Computed values

Within r²SCAN+D3(BJ), wurtzite aluminum phosphide [P63mc] is found to have a calculated largest gap near E_F of 2.304 eV and a calculated energy of the lowest unoccupied state relative to the highest occupied state of 2.304 eV. In the lab, AlP (F-43m) shows a band gap of 2.45 eV (300 K).